gaseous Mo(NtBu)2(NH2), name: amidobis(tert-butylimido)molybdenum by binary-encounter-Bethe (BEB) theory on Hartree-Fock orbitals with an ωB97M-V threshold (remark: not checked against measurements; Hartree-Fock's electronic state may differ from DFT's) → maximum total electron-impact ionization cross section 31.6 Å², peak position of the electron-impact ionization cross section 77 eV
gaseous YO, name: yttrium monoxide by binary-encounter-Bethe (BEB) theory on Hartree-Fock orbitals with an ωB97M-V threshold (remark: not checked against measurements; Hartree-Fock's electronic state may differ from DFT's) → maximum total electron-impact ionization cross section 7.12 Å², peak position of the electron-impact ionization cross section 59 eV
gaseous Zn(OMe)2, name: dimethoxozinc by binary-encounter-Bethe (BEB) theory on Hartree-Fock orbitals with an ωB97M-V threshold (remark: not checked against measurements) → maximum total electron-impact ionization cross section 11.5 Å², peak position of the electron-impact ionization cross section 89 eV
gaseous BiH3, name: bismuth trihydride by binary-encounter-Bethe (BEB) theory on Hartree-Fock orbitals with an ωB97M-V threshold (remark: not checked against measurements) → maximum total electron-impact ionization cross section 6.34 Å², peak position of the electron-impact ionization cross section 52 eV